Calculated properties

DFT-LDA predicts that copper(I) gallium oxide (CuGaO2) [P3m1] has an enthalpy of formation of -1.31 eV atom⁻¹.
GGA-PBE predicts that TiRu2Al [P4/mmm] has an enthalpy of formation of -0.73 eV atom⁻¹.
revPBE gives Ru2Pt2GeSi3 [Pm] (remark: doubtful: it includes the strain energy of another functional's geometry) an enthalpy of formation of -0.57 eV atom⁻¹.
rSCAN predicts that Y2Al2SiGe [C2/m] (2 + 2 superlattice) (remark: doubtful: it includes the strain energy of another functional's geometry) has an enthalpy of formation of -0.72 eV atom⁻¹.
DFT-LDA gives rubidium tin tribromide (RbSnBr3) [Pm-3m] an enthalpy of formation of -1.42 eV atom⁻¹.
MACE-MPA-0 (machine-learned potential) gives Ba2TaSnO6 [P4/mmm] an enthalpy of formation of -2.70 eV atom⁻¹.
PW91 gives LaYSc2O6 [P-3m1] (1 + 1 superlattice) (remark: doubtful: it includes the strain energy of another functional's geometry) an enthalpy of formation of -3.63 eV atom⁻¹.
r²SCAN gives Au2CuIn [Pmmm] an enthalpy of formation of -0.10 eV atom⁻¹.
rSCAN gives BaMg2Bi2 [P-3m1] (remark: doubtful: it includes the strain energy of another functional's geometry) an enthalpy of formation of -0.79 eV atom⁻¹.
GGA-PBEsol gives AgLi2Sb [Fm-3m] (remark: doubtful: the cell's symmetry or starting geometry may have kept it from a lower structure) an enthalpy of formation of -0.42 eV atom⁻¹.
WC gives Li3PSe2S2 [P-42m] (2 + 2 superlattice) (remark: doubtful: it includes the strain energy of another functional's geometry) an enthalpy of formation of -0.84 eV atom⁻¹.
GGA-PBE gives CoNiSSe [P3m1] (1 + 1 superlattice) an enthalpy of formation of -0.22 eV atom⁻¹.
MS2 gives AlInGaP2As [Pmm2] (2 + 2 superlattice) an enthalpy of formation of -0.43 eV atom⁻¹.
PBE+SOC predicts that In2AlNSb2 [I-4m2] (remark: doubtful: it includes the strain energy of another functional's geometry) has an enthalpy of formation of 0.18 eV atom⁻¹.
GGA-PBE gives L10 NiFe [P4/mmm] an enthalpy of formation of -0.06 eV atom⁻¹.
r²SCAN predicts that Hf2S2TeSe [P3m1] (1 + 1 superlattice) (remark: doubtful: it includes the strain energy of another functional's geometry) has an enthalpy of formation of -1.53 eV atom⁻¹.